DFT results

Calculations on trigonal Al₅MoN₄ (P3m1) with r2SCAN yield an energy of formation of -1.15 eV per atom. Calculations on rhombohedral HoLuS₃ (R3) with r2SCAN+rVV10 yield an energy of formation of -2.36 eV per atom.